Simulation summary

ilmenite-type manganese metastannate (space group R-3) by GGA-PBE (remark: doubtful: the gap is so narrow that the bands may be crossed or inverted) → calculated smallest direct gap 0.125 eV
ErNbS4 (space group I-4m2) by r2SCAN meta-GGA (remark: 4f levels left out) → calculated band gap 0.0 eV
ordered In0.4Sc0.6N (space group R-3m) by GGA-PBEsol → mean electron effective mass 0.36 electron masses
MoS2Se2W (space group Cm), uniaxial strain ∥ [001]: +2.4% by GFN1-xTB (tight binding) → volume 18 Å³ per atom
Cd2MgO4Zn (space group Pm), under biaxial strain of -1.6% in the (100) plane by GGA-PBEsol → longest distance from Cd to its first shell of neighbours 2.210 Å, strain normal to the (100) plane 2.611 %
Ge2HfO8Ti (space group Pm), uniaxial strain ∥ [010]: +1.6% by GGA-PBEsol → longest distance from O to its first shell of neighbours 2.402 Å
NbSSe (space group P-3m1) by optB88-vdW → volume 22 Å³ per atom
CuO2 (copper peroxide) (space group Fd-3m) by PBE+U → density of states within about 0.4 eV of the Fermi level 0.770 states/eV per atom, largest spin moment on one atom 0.460 μB
Al4Ni3Pt (space group Pm) by AM05 → formation energy -0.7 eV per atom
blue gold (AuIn2) by GGA-PBEsol (remark: doubtful) → density 10.17 g/cm³ [experiment: density 10.3 g/cm³]
As2PYZn3 (space group P-6m2), under biaxial strain of +2.25% in the (11-20) plane by DFT-LDA → calculated smallest direct gap 0.602 eV
ordered Ga0.75Al0.25P (space group Amm2), P = 4.5 GPa by PBE+D3 → volume 20 Å³ per atom
PbSSnTe (space group P4/mmm), P = 3 GPa by revTPSS → volume 28 Å³ per atom
ordered Sb2S1.5Te1.5 (space group C2/m), uniaxial strain ∥ [001]: -1.2% by PBE+D3(BJ) → energy relative to the unstrained cell 0.674 meV/atom, uniaxial stress, positive in tension -0.626 GPa
cubic perovskite lead titanate, relaxed from Pmmm by GW (G0W0 from PBE) → calculated band gap 2.8 eV
YNi4B (space group P6/mmm) by LAK → density of states within about 0.4 eV of the Fermi level 0.568 states/eV per atom